We ran r2SCAN ΔSCF on r2SCAN+rVV10 geometries on a surface O atom (bonded to Zn, and to C of the adsorbate; accepting an H bond from O; 0.7 Å above the adsorbate-free surface's top heavy atom) beside intact adsorbed Mo(CO)6 on hydroxyl-covered wurtzite-type ZnO(0001) bearing 5.6 bridge-bonded OH groups per square nanometer (coverage 0.92 × 10¹⁴ cm⁻²) (remark: its lab check passed, but had no case like this; the slab has an unscreened polarization field; a bond of the surface opens) and found that its O 1s final-state shift vs. the substrate line is 0.60 eV.